Crystal & Symmetry & Method & Share of polar phonons in the pure crystal's scattering of electrons at 300 K [%] & Ratio of the best axis's peak power factor with electrons at 300 K by AMSET to the worst axis's at that doping & Peak power factor with electrons at 300 K by AMSET along the best axis [μW/(cm K²)] & Conductivity with 10¹⁹ electrons per cm³ at 300 K by AMSET [S/cm] & Mobility with 10¹⁹ electrons per cm³ at 300 K by AMSET [cm²/(V s)] \\
\hline
Ag2ZnSiTe4 & I-4 & AMSET without the carriers' screening of phonons (r2SCAN's bands fitted to HSE06's, with spin-orbit coupling) & 92 & 1.6 & 9.5 & 404 & 252 \\